First-principles data

Co2Al5 (P6_3/mmc) by DFT (r2SCAN) → bulk modulus 139 GPa
Zr2PdPt6Au (C2/m) by DFT-PBEsol → formation energy -0.86 eV per atom
FeB-type thorium monosilicide (211) surface by r2SCAN+rVV10 → surface energy 1.46 J/m²
Tl3TaO4 (P6_3) by DFT (r2SCAN) → net magnetic moment 0.00 μB per atom
monoclinic Mo9O26 (P2/c) by r2SCAN+U → calculated band gap 0.32 eV
Co3Rh2Pd4 (Cm), (010) surface, slab: large by DFT (r2SCAN) → adsorption energy of O by r2SCAN 0.50 eV
SbS (P2_1/c) by r2SCAN+rVV10 → calculated least direct gap 1.49 eV
Ba11As4Se5 (C2) by DFT (r2SCAN) → net magnetic moment 0.00 μB per atom
Cu2CdSnTeSe3 (001) surface (Cm) by r2SCAN+rVV10 (remark: from the mean of two faces 0.3 eV apart) → semilocal electron affinity 4.73 eV, semilocal ionisation energy 4.83 eV
ScZrIr2 (101) surface (P4/mmm) by DFT (r2SCAN) → work function 3.75 eV
NiGaSn (R-3m) by r2SCAN, Reuss's bound at 300 K → Reuss bulk modulus at 300 K by r2SCAN 97.1 GPa
PaCo2Al (Fm-3m) by DFT (r2SCAN) → density 9.78 g/cm³, energy above competing phases 105 meV/atom, cohesive energy 5.11 eV/atom, states at Fermi level 0.37 per eV per atom
calcia (P6_3/mmc) by DFT (r2SCAN) → density-of-states mass of the electrons 0.45 mₑ, density-of-states mass of the holes 1.52 mₑ, electrons' least distance to the next band, among the states near their edge 3.04 eV, electron mass in the lightest direction 0.41 mₑ, electron mass in the heaviest direction 0.59 mₑ, distance from the electrons' edge to the other spin's 0.00 eV [observed: CaO (phase not stated): electron mass = 0.5 m_e (700 K, Hall mobility)]
hcp Mg (P63/mmc), dilute Se solute by DFT-PBEsol → heat of solution of Se on Mg's site -0.84 eV, heat of solution of Se on Mg's site at saturation 1.69 eV, change of volume by one atom of Se on Mg's site -4.2 Å³
Cs2MgCd2Te4 (001) surface (Ibam) by r2SCAN+rVV10 → surface energy 0.29 J/m²
ZnMnO3 (R-3) by r2SCAN+U → net magnetic moment 0.60 μB per atom